Q: What does r²SCAN give for LaYCu2O2S2 [P4mm, tetragonal]?
A: The highest phonon frequency is 596 cm-1, the highest longitudinal phonon frequency at gamma is 578 cm-1, the mean phonon frequency is 220 cm-1, the Debye temperature of the mean phonon frequency is 423 K, the widest phonon gap is 10 cm-1 and the zero point energy is 41.0 meV/atom.

Task: estimate the r²SCAN+rVV10 result for TiC2N6H12F6 [C2/m].
Answer: highest phonon frequency 3599 cm-1, highest longitudinal phonon frequency at gamma 3598 cm-1, mean phonon frequency 1061 cm-1, Debye temperature of the mean phonon frequency 2035 K, widest phonon gap 1690 cm-1 and zero point energy 197.2 meV/atom

Q: What does r²SCAN give for CaGeO3 wollastonite [P-1]?
A: The highest phonon frequency is 957 cm-1, the highest longitudinal phonon frequency at gamma is 956 cm-1, the mean phonon frequency is 372 cm-1, the Debye temperature of the mean phonon frequency is 714 K, the widest phonon gap is 181 cm-1 and the zero point energy is 69.2 meV/atom.

Q: What does r²SCAN+U give for Ag3MnF8 [C222, orthorhombic] (remark: has imaginary modes; may be too low, without LO-TO splitting)?
A: The highest phonon frequency is 632 cm-1.

Task: estimate the r²SCAN result for LaAg2CuF8 [P-1, triclinic] (remark: has imaginary modes; may be too low, without LO-TO splitting).
Answer: highest phonon frequency 548 cm-1

Task: estimate the r²SCAN result for SrMg2P2 [P-3m1].
Answer: highest phonon frequency 379 cm-1, highest longitudinal phonon frequency at gamma 379 cm-1, mean phonon frequency 220 cm-1, Debye temperature of the mean phonon frequency 421 K, widest phonon gap 0 cm-1 and zero point energy 40.9 meV/atom

Q: What does r²SCAN give for K4UO2(PO4)2 [P42/nmc, tetragonal]?
A: The highest phonon frequency is 1141 cm-1, the highest longitudinal phonon frequency at gamma is 1140 cm-1, the mean phonon frequency is 373 cm-1, the Debye temperature of the mean phonon frequency is 716 K, the widest phonon gap is 137 cm-1 and the zero point energy is 69.5 meV/atom.

Q: What does r²SCAN give for aravaipaite (Pb3AlF9·H2O) [P-1, triclinic]?
A: The highest phonon frequency is 3517 cm-1, the highest longitudinal phonon frequency at gamma is 3509 cm-1, the mean phonon frequency is 425 cm-1, the Debye temperature of the mean phonon frequency is 815 K, the widest phonon gap is 1764 cm-1 and the zero point energy is 79.0 meV/atom.